Calculated properties

Calculations on LiRh(IO3)4 (P-1) with r²SCAN+rVV10 yield an E$_{form}$ of -0.6 eV/atom. Calculations on Ba3SrPd2 (C2/m) with r²SCAN+rVV10 yield an E$_{form}$ of -0.4 eV/atom. With r²SCAN+U, we obtain for Sr$_{2}$CrO$_{4}$ (Pna2$_{1}$) an E$_{form}$ of -2.8 eV/atom. Calculations on RbKHg2As2 (P-3m1) with r²SCAN+rVV10 yield an E$_{form}$ of -0.4 eV/atom. With r²SCAN, we obtain for Sc$_{3}$Au (Pnma) an E$_{form}$ of -0.5 eV/atom. Calculations on Sn$_{3}$AsTe$_{2}$ (C2/c) with r²SCAN+rVV10 yield an E$_{form}$ of -0.2 eV/atom. With r²SCAN, we obtain for Pd$_{4}$Ag$_{7}$Au (P$\bar{1}$) an E$_{form}$ of -0.1 eV/atom. Calculations on La$_{7}$GeP$_{5}$ (Cmcm) with r²SCAN+rVV10 yield an E$_{form}$ of -1.6 eV/atom. With r²SCAN+rVV10, we obtain for BaH$_{2}$I (Fmmm) an E$_{form}$ of -1.1 eV/atom. Calculations on ordered KLi$_{2}$As$_{0.5}$P$_{0.5}$ (Pmm2) with r²SCAN yield an E$_{form}$ of -0.7 eV/atom. Calculations on Y$_{6}$C$_{3}$OS$_{2}$ (C2/m) with r²SCAN yield an E$_{form}$ of -1.6 eV/atom. Calculations on Sc$_{8}$RhAu$_{2}$ (C2/m) with r²SCAN yield an E$_{form}$ of -0.6 eV/atom. Calculations on RhSi$_{2}$O(PO$_{4}$)$_{3}$ (P321) with r²SCAN yield an E$_{form}$ of -2.3 eV/atom. With r²SCAN+rVV10, we obtain for Sr$_{6}$Si$_{2}$NF (Fm$\bar{3}$m) an E$_{form}$ of -1.1 eV/atom. Calculations on NaRaTiNbO$_{6}$ (F$\bar{4}$3m) with r²SCAN yield an E$_{form}$ of -3.0 eV/atom. With r²SCAN, we obtain for Fr$_{2}$CuF$_{8}$ (I4/mmm) an E$_{form}$ of -1.8 eV/atom. Calculations on Nb$_{3}$Cr$_{8}$Al (P3m1) with r²SCAN yield an E$_{form}$ of 0.1 eV/atom. Calculations on CdGeTeO6 (P-31c) with r²SCAN yield an E$_{form}$ of -1.4 eV/atom. With r²SCAN, we obtain for CaCuAg (P2$_{1}$/c) an E$_{form}$ of -0.2 eV/atom. Calculations on alpha-BeI$_{2}$ (Ibam) with r²SCAN+rVV10 yield an E$_{form}$ of -0.6 eV/atom. When BeI2 (phase not stated) is measured, the formation enthalpy is -189 kJ/mol, or -0.653 eV/atom (298 K). Calculations on Rb$_{2}$ZrAs$_{2}$ (Ibam) with r²SCAN+rVV10 yield an E$_{form}$ of -0.8 eV/atom. With r²SCAN, we obtain for ZrNi$_{2}$ (Fd$\bar{3}$m) an E$_{form}$ of -0.4 eV/atom. Calculations on TaRh$_{3}$Zn$_{2}$ (P4/mmm) with r²SCAN yield an E$_{form}$ of -0.6 eV/atom. Calculations on LiScC (F$\bar{4}$3m) with r²SCAN yield an E$_{form}$ of -0.4 eV/atom. With r²SCAN, we obtain for Pd5Pt (Cmmm) an E$_{form}$ of 0.0 eV/atom. With r²SCAN, we obtain for La$_{4}$Ce$_{3}$TbN$_{8}$ (R$\bar{3}$m) an E$_{form}$ of -1.6 eV/atom. Calculations on NaHg$_{6}$F$_{12}$ (R$\bar{3}$) with r²SCAN yield an E$_{form}$ of -1.7 eV/atom. With r²SCAN, we obtain for LiEu$_{2}$H$_{4}$ (I4/mmm) an E$_{form}$ of -0.6 eV/atom. With r²SCAN, we obtain for Fe3Rh12Ir (P4/mmm) an E$_{form}$ of -0.1 eV/atom. With r²SCAN, we obtain for LiMnRuO6 (C2) an E$_{form}$ of -1.3 eV/atom. Calculations on Tl$_{4}$Ba$_{3}$O$_{9}$ (R3) with r²SCAN yield an E$_{form}$ of -1.6 eV/atom. With r²SCAN+rVV10, we obtain for C$_{18}$H$_{20}$Au$_{2}$N$_{8}$ (P$\bar{1}$) an E$_{form}$ of 0.0 eV/atom.